| Formula | Case | Theory | Remark | Shift in Zr 3d core-electron binding energy (CEBE) on going from ZrF4 gas (vacuum-level zero) to the solid (Fermi-level zero) [eV] |
|---|---|---|---|---|
| TiN(111)/orthorhombic Hf0.5Zr0.5O2/TiN(111) stack | Zr atom (bonded to 7 O at 2.02 to 2.41 Å; 4.0 Å from the defect's centre; 2.7 Å into the orthorhombic Hf0.5Zr0.5O2 from the electrode's outer plane that the polarization points towards) at Cl on O's site (1.6 Å into the orthorhombic Hf0.5Zr0.5O2 from the electrode's outer plane that the polarization points towards) in a stack | PBEsol ΔSCF on r2SCAN geometries | atoms' shifts narrowly missed their lab check; one small model of the interface; includes a wider rearrangement of the stack; atoms move off their sites; the stack's own moments are left out; a final state screened by an electron from the metal, up to 1 eV under the poorly screened one; the oxide's binding energies are probably too high | -9.14 |